Calculated properties

We ran LAK on r2SCAN geometries on BAs (space group F-43m) doped with 5.7×10²⁰ cm⁻³ Mg occupying 1.56% of the B sublattice (periodic array of neutral dopants, at the undoped r2SCAN lattice, no spin-orbit coupling) (remark: not checked against measurements) and found that its Fermi level penetration into the valence band (rigid bands of the pure host, same hole density) is 0.249 eV and its rigid-band density of states at the Fermi level of the undoped host at the same hole concentration is 3.6e+21 per eV per cm³.
When F-43m AlSb with [Zn_Al] = 1.1×10²¹ cm⁻³ (6.25% of Al sites) (periodic array of neutral dopants, at the undoped r2SCAN+rVV10 lattice, no spin-orbit coupling) is calculated with LAK on r2SCAN geometries (remark: not checked against measurements), the VBM position above EF is 0.262 eV and the conduction band minimum relative to the Fermi level is 1.846 eV.
When 2H-stacked WS2 (P63/mmc) in which vanadium substitutes for 3.12% of the tungsten atoms (impurity density 5.7×10²⁰ cm⁻³) (bulk layered crystal, periodic array of neutral dopants, at the undoped r2SCAN+rVV10 lattice, no spin-orbit coupling) is calculated with r2SCAN on r2SCAN+rVV10 geometries (remark: not checked against measurements), the VBM position above EF is 0.319 eV and the conduction band minimum relative to the Fermi level is 1.426 eV.
When Be-substituted InAlP2 (P-4m2, 6.25% of In atoms replaced, dopant density 6.8×10²⁰ cm⁻³) (ordered alloy, periodic array of neutral dopants, at the undoped r2SCAN lattice, no spin-orbit coupling) is calculated with LAK on r2SCAN geometries (remark: not checked against measurements), the Fermi level penetration into the valence band (rigid bands of the pure host, same hole density) is 0.201 eV and the rigid-band density of states at the Fermi level of the undoped host at the same hole concentration is 7e+21 per eV per cm³.